ScRh$_{3}$Si$_{2}$ in Imma, orthorhombic was studied in r²SCAN, where its per-atom electron population of the occupied Sc(3d) states equals 1.6, its E$_{F}$-referenced center of mass of the occupied Sc 3d partial DOS equals -2.39 eV, its per-atom electron population of the occupied Rh(4d) states equals 8.4, its E$_{F}$-referenced center of mass of the occupied Rh 4d partial DOS equals -3.18 eV, its per-atom electron population of the occupied Si(3p) states equals 2.8 and its E$_{F}$-referenced center of mass of the occupied Si 3p partial DOS equals -4.44 eV.
CrMnRu$_{4}$Ga$_{2}$ in P4/mmm, tetragonal was studied in r²SCAN, where its per-atom electron population of the occupied Cr(3d) states equals 4.8, its E$_{F}$-referenced center of mass of the occupied Cr 3d partial DOS equals -1.82 eV, its per-atom electron population of the occupied Mn(3d) states equals 5.5, its E$_{F}$-referenced center of mass of the occupied Mn 3d partial DOS equals -2.59 eV, its per-atom electron population of the occupied Ru(4d) states equals 7.4 and its E$_{F}$-referenced center of mass of the occupied Ru 4d partial DOS equals -2.34 eV.
CuOsF6 in P-31c was studied in r²SCAN+U, where its per-atom electron population of the occupied Cu(3d) states equals 9.7, its occupied Cu 3d band centre relative to the VBM equals -1.09 eV, its per-atom electron population of the occupied Os(5d) states equals 5.1, its occupied Os 5d band centre relative to the VBM equals -5.29 eV, its per-atom electron population of the occupied F(2p) states equals 5.5 and its occupied F 2p band centre relative to the VBM equals -5.72 eV.
La$_{5}$RhZn$_{4}$ in P4/mmm, tetragonal was studied in r²SCAN, where its per-atom electron population of the occupied La(5d) states equals 2.5, its E$_{F}$-referenced center of mass of the occupied La 5d partial DOS equals -1.72 eV, its per-atom electron population of the occupied La(4f) states equals 0.2, its E$_{F}$-referenced center of mass of the occupied La 4f partial DOS equals -1.17 eV, its per-atom electron population of the occupied Rh(4d) states equals 8.4 and its E$_{F}$-referenced center of mass of the occupied Rh 4d partial DOS equals -2.21 eV.
LaRhSi$_{2}$ in P2$_{1}$/m, monoclinic was studied in r²SCAN, where its per-atom electron population of the occupied La(5d) states equals 2.3, its E$_{F}$-referenced center of mass of the occupied La 5d partial DOS equals -2.79 eV, its per-atom electron population of the occupied La(4f) states equals 0.2, its E$_{F}$-referenced center of mass of the occupied La 4f partial DOS equals -1.98 eV, its per-atom electron population of the occupied Rh(4d) states equals 8.4 and its E$_{F}$-referenced center of mass of the occupied Rh 4d partial DOS equals -3.52 eV.
BaPd$_{2}$O$_{4}$ in I4$_{1}$/a, tetragonal was studied in r²SCAN, where its per-atom electron population of the occupied Ba(5p) states equals 5.9, its E$_{F}$-referenced center of mass of the occupied Ba 5p partial DOS equals -10.95 eV, its per-atom electron population of the occupied Pd(4d) states equals 8.2, its E$_{F}$-referenced center of mass of the occupied Pd 4d partial DOS equals -2.93 eV, its per-atom electron population of the occupied O(2p) states equals 5.0 and its E$_{F}$-referenced center of mass of the occupied O 2p partial DOS equals -3.09 eV.
Co3Ga2Al2 in R-3m was studied in r²SCAN, where its per-atom electron population of the occupied Co(3d) states equals 8.0, its E$_{F}$-referenced center of mass of the occupied Co 3d partial DOS equals -1.90 eV, its per-atom electron population of the occupied Ga(4s) states equals 1.1, its E$_{F}$-referenced center of mass of the occupied Ga 4s partial DOS equals -7.10 eV, its per-atom electron population of the occupied Ga(4p) states equals 2.3 and its E$_{F}$-referenced center of mass of the occupied Ga 4p partial DOS equals -3.85 eV.
CrB-type vanadium monoboride was studied in r²SCAN, where its per-atom electron population of the occupied V(3d) states equals 3.9, its E$_{F}$-referenced center of mass of the occupied V 3d partial DOS equals -2.55 eV, its per-atom electron population of the occupied B(2p) states equals 2.6 and its E$_{F}$-referenced center of mass of the occupied B 2p partial DOS equals -4.60 eV.
Ag6SbF12 in R-3 was studied in r²SCAN, where its per-atom electron population of the occupied F(2p) states equals 5.6 and its E$_{F}$-referenced center of mass of the occupied F 2p partial DOS equals -4.83 eV.
Within r²SCAN, KTlCdF$_{4}$ in I4mm, tetragonal is found to have a per-atom electron population of the occupied Cd(4d) states of 9.9, an occupied Cd 4d band centre relative to the VBM of -5.40 eV, a per-atom electron population of the occupied F(2p) states of 5.7 and an occupied F 2p band centre relative to the VBM of -2.15 eV.
Within r²SCAN+rVV10, Rb$_{3}$La$_{2}$SmS$_{6}$ in C2/m, monoclinic is found to have a per-atom electron population of the occupied Rb(4p) states of 6.0, an occupied Rb 4p band centre relative to the VBM of -9.81 eV, a per-atom electron population of the occupied La(5d) states of 1.7, a per-atom electron population of the occupied La(4f) states of 0.2, an occupied La 4f band centre relative to the VBM of -0.59 eV and a per-atom electron population of the occupied Sm(5d) states of 1.8.
Within r²SCAN+rVV10, C9H7N5 in P-1 is found to have a per-atom electron population of the occupied C(2p) states of 2.8, an occupied C 2p band centre relative to the VBM of -4.27 eV, a per-atom electron population of the occupied H(1s) states of 0.7, an occupied H 1s band centre relative to the VBM of -5.26 eV, a per-atom electron population of the occupied N(2p) states of 3.2 and an occupied N 2p band centre relative to the VBM of -3.58 eV.
Within r²SCAN+rVV10, SrSiS$_{3}$ in P2$_{1}$/c, monoclinic is found to have a per-atom electron population of the occupied Si(3p) states of 2.2, a per-atom electron population of the occupied S(3p) states of 4.9 and an occupied S 3p band centre relative to the VBM of -1.90 eV.
ScHCl$_{2}$ in P6$_{3}$/mmc, hexagonal was studied in r²SCAN+rVV10, where its per-atom electron population of the occupied Sc(3d) states equals 1.7, its per-atom electron population of the occupied H(1s) states equals 1.2, its occupied H 1s band centre relative to the VBM equals -2.94 eV, its per-atom electron population of the occupied Cl(3p) states equals 5.4 and its occupied Cl 3p band centre relative to the VBM equals -2.81 eV.
La$_{6}$Pd$_{13}$Cd$_{4}$ in Im$\bar{3}$m, cubic was studied in r²SCAN, where its per-atom electron population of the occupied La(5d) states equals 2.1, its E$_{F}$-referenced center of mass of the occupied La 5d partial DOS equals -2.59 eV, its per-atom electron population of the occupied La(4f) states equals 0.2, its E$_{F}$-referenced center of mass of the occupied La 4f partial DOS equals -2.62 eV, its per-atom electron population of the occupied Pd(4d) states equals 9.3 and its E$_{F}$-referenced center of mass of the occupied Pd 4d partial DOS equals -3.10 eV.
Gd$_{2}$Tl in P6$_{3}$/mmc, hexagonal was studied in r²SCAN, where its per-atom electron population of the occupied Tl(6p) states equals 2.4 and its E$_{F}$-referenced center of mass of the occupied Tl 6p partial DOS equals -1.41 eV.
Rb$_{2}$K$_{3}$TlF$_{6}$ in C2/m, monoclinic was studied in r²SCAN, where its per-atom electron population of the occupied Rb(4p) states equals 5.9, its occupied Rb 4p band centre relative to the VBM equals -8.64 eV, its per-atom electron population of the occupied K(3p) states equals 6.0, its occupied K 3p band centre relative to the VBM equals -11.11 eV, its per-atom electron population of the occupied Tl(6s) states equals 1.8 and its occupied Tl 6s band centre relative to the VBM equals -2.61 eV.
Tl3PaS4 in Cmmm was studied in r²SCAN+rVV10, where its per-atom electron population of the occupied S(3p) states equals 4.4 and its occupied S 3p band centre relative to the VBM equals -2.70 eV.
Within r²SCAN+rVV10, (NH$_{4}$)$_{2}$TiP$_{4}$O$_{13}$ in P$\bar{1}$, triclinic is found to have a per-atom electron population of the occupied P(3p) states of 1.1, an occupied P 3p band centre relative to the VBM of -5.28 eV, a per-atom electron population of the occupied O(2p) states of 5.0 and an occupied O 2p band centre relative to the VBM of -2.71 eV.
Within r²SCAN+rVV10, CaGa2I8 in C2/m is found to have a per-atom electron population of the occupied Ga(4s) states of 1.1, an occupied Ga 4s band centre relative to the VBM of -6.73 eV, a per-atom electron population of the occupied Ga(4p) states of 1.8, a per-atom electron population of the occupied I(5p) states of 5.3 and an occupied I 5p band centre relative to the VBM of -1.30 eV.
Within r²SCAN, SrLa$_{2}$P$_{2}$N$_{6}$ in P$\bar{1}$, triclinic is found to have a per-atom electron population of the occupied N(2p) states of 4.2 and an occupied N 2p band centre relative to the VBM of -2.54 eV.
Within r²SCAN+rVV10, C$_{4}$H$_{3}$CuI$_{2}$N$_{2}$ in P2$_{1}$2$_{1}$2$_{1}$, orthorhombic is found to have a per-atom electron population of the occupied Cu(3d) states of 9.8, an occupied Cu 3d band centre relative to the VBM of -1.53 eV, a per-atom electron population of the occupied C(2p) states of 2.3, an occupied C 2p band centre relative to the VBM of -6.56 eV, a per-atom electron population of the occupied N(2p) states of 3.2 and an occupied N 2p band centre relative to the VBM of -5.64 eV.
Ta$_{4}$Nb$_{2}$Au$_{3}$C$_{3}$ in C2/c, monoclinic was studied in r²SCAN, where its per-atom electron population of the occupied C(2p) states equals 3.3 and its E$_{F}$-referenced center of mass of the occupied C 2p partial DOS equals -4.97 eV.
Within r²SCAN, Sc6Rh2In in Immm is found to have a per-atom electron population of the occupied Sc(3d) states of 1.8, an E$_{F}$-referenced center of mass of the occupied Sc 3d partial DOS of -1.57 eV, a per-atom electron population of the occupied Rh(4d) states of 8.4, an E$_{F}$-referenced center of mass of the occupied Rh 4d partial DOS of -2.96 eV, a per-atom electron population of the occupied In(5s) states of 1.3 and an E$_{F}$-referenced center of mass of the occupied In 5s partial DOS of -5.94 eV.
ZrRhPdZn in I$\bar{4}$m2, tetragonal was studied in r²SCAN, where its per-atom electron population of the occupied Zr(4d) states equals 3.1, its E$_{F}$-referenced center of mass of the occupied Zr 4d partial DOS equals -2.91 eV, its per-atom electron population of the occupied Rh(4d) states equals 8.5, its E$_{F}$-referenced center of mass of the occupied Rh 4d partial DOS equals -2.67 eV, its per-atom electron population of the occupied Pd(4d) states equals 9.2 and its E$_{F}$-referenced center of mass of the occupied Pd 4d partial DOS equals -3.86 eV.
VRuPd in Cmc2$_{1}$, orthorhombic was studied in r²SCAN, where its per-atom electron population of the occupied V(3d) states equals 3.7, its E$_{F}$-referenced center of mass of the occupied V 3d partial DOS equals -2.51 eV, its per-atom electron population of the occupied Ru(4d) states equals 7.3, its E$_{F}$-referenced center of mass of the occupied Ru 4d partial DOS equals -2.99 eV, its per-atom electron population of the occupied Pd(4d) states equals 9.2 and its E$_{F}$-referenced center of mass of the occupied Pd 4d partial DOS equals -3.48 eV.
Na$_{4}$AgCu$_{3}$F$_{12}$ in Im$\bar{3}$, cubic was studied in r²SCAN+U, where its per-atom electron population of the occupied Ag(4d) states equals 9.9, its E$_{F}$-referenced center of mass of the occupied Ag 4d partial DOS equals -0.96 eV, its per-atom electron population of the occupied Cu(3d) states equals 9.0, its E$_{F}$-referenced center of mass of the occupied Cu 3d partial DOS equals -3.16 eV, its per-atom electron population of the occupied F(2p) states equals 5.7 and its E$_{F}$-referenced center of mass of the occupied F 2p partial DOS equals -2.61 eV.
Within r²SCAN, Sc$_{10}$Ge$_{3}$Sb$_{3}$ in P$\bar{6}$2m, hexagonal is found to have a per-atom electron population of the occupied Sc(3d) states of 1.9, an E$_{F}$-referenced center of mass of the occupied Sc 3d partial DOS of -1.75 eV, a per-atom electron population of the occupied Ge(4s) states of 1.5, an E$_{F}$-referenced center of mass of the occupied Ge 4s partial DOS of -8.71 eV, a per-atom electron population of the occupied Ge(4p) states of 3.4 and an E$_{F}$-referenced center of mass of the occupied Ge 4p partial DOS of -2.53 eV.
LaCu$_{2}$Sb$_{2}$O$_{4}$Se$_{2}$ in I4/mmm, tetragonal was studied in r²SCAN+rVV10, where its per-atom electron population of the occupied Se(4p) states equals 4.8 and its E$_{F}$-referenced center of mass of the occupied Se 4p partial DOS equals -3.26 eV.
Within r²SCAN, Y$_{2}$MoO$_{3}$(SeO$_{3}$)$_{3}$ in P$\bar{1}$, triclinic is found to have a per-atom electron population of the occupied Y(4d) states of 1.1, an occupied Y 4d band centre relative to the VBM of -3.42 eV, a per-atom electron population of the occupied Mo(4d) states of 3.4, an occupied Mo 4d band centre relative to the VBM of -4.27 eV, a per-atom electron population of the occupied Se(4p) states of 2.1 and an occupied Se 4p band centre relative to the VBM of -4.81 eV.
Within r²SCAN, NiPdGe in P$\bar{6}$2m, hexagonal is found to have a per-atom electron population of the occupied Ni(3d) states of 8.9, an E$_{F}$-referenced center of mass of the occupied Ni 3d partial DOS of -1.89 eV, a per-atom electron population of the occupied Pd(4d) states of 9.3, an E$_{F}$-referenced center of mass of the occupied Pd 4d partial DOS of -3.48 eV, a per-atom electron population of the occupied Ge(4s) states of 1.4 and an E$_{F}$-referenced center of mass of the occupied Ge 4s partial DOS of -9.68 eV.
LaNiAl$_{4}$ in Pmma, orthorhombic was studied in r²SCAN, where its per-atom electron population of the occupied La(5d) states equals 2.5, its E$_{F}$-referenced center of mass of the occupied La 5d partial DOS equals -2.51 eV, its per-atom electron population of the occupied La(4f) states equals 0.2, its E$_{F}$-referenced center of mass of the occupied La 4f partial DOS equals -1.70 eV, its per-atom electron population of the occupied Ni(3d) states equals 8.9 and its E$_{F}$-referenced center of mass of the occupied Ni 3d partial DOS equals -2.96 eV.